DFT results

Calculations on ZnPd$_4$Sc$_5$ (space group P4/mmm, no. 123) with DFT-r2SCAN yield an imaginary part of the interband dielectric function at 3 eV of 5.9 and an imaginary part of the interband dielectric function at 5 eV of 13.
Calculations on Cs3PtH5 (space group P4/mbm) with DFT-r2SCAN yield a pressure coefficient of the band gap dE_g/dP of -147 meV/GPa, a calculated band gap volume deformation potential of 2.09 eV, a calculated derivative of the smallest direct gap with respect to ln V of 1.29 eV and a bulk modulus −V(∂P/∂V) of 14.2 GPa.
With r2SCAN+U+rVV10, we obtain for Fe$_2$MnKBr$_8$ (space group P1, no. 1) a net spin moment of 0.3 μB/atom.
Calculations on CoFe$_3$La$_2$ (space group R-3m, no. 166) with DFT-r2SCAN yield a La 5d orbital occupancy per atom of 2.7, a normalized first moment of the occupied La 5d projected density of states about E$_F$ of -2.33 eV, a La 4f orbital occupancy per atom of 0.2, a normalized first moment of the occupied La 4f projected density of states about E$_F$ of -1.53 eV, a Co 3d orbital occupancy per atom of 7.8 and a normalized first moment of the occupied Co 3d projected density of states about E$_F$ of -2.02 eV.
With r2SCAN+U, we obtain for Mn$_2$ZnCuBa$_2$F$_{14}$ (space group C2/c, no. 15) a NN Mn–F separation of 1.83 angstrom, a NN Cu–F separation of 1.89 angstrom, a NN Zn–F separation of 2.04 angstrom and a NN Ba–F separation of 2.64 angstrom.
With DFT-r2SCAN, we obtain for Cr$_4$MoHf (space group F-43m, no. 216) a density of states at the Fermi level of 0.87 per eV per atom.
With r2SCAN+rVV10, we obtain for rhombohedral Pa3ScNa4Te8 (space group R-3m, no. 166) a magnitude of m$_s$(Sc) with SOC of 0.19 μB and a magnitude of m$_s$(Pa) with SOC of 1.32 μB.
With DFT-r2SCAN, we obtain for orthorhombic Ni2YCaGe4 (space group Amm2, no. 38) a dip position in the reflection spectrum of 460 nm and a reflectance at the dip of 41 %.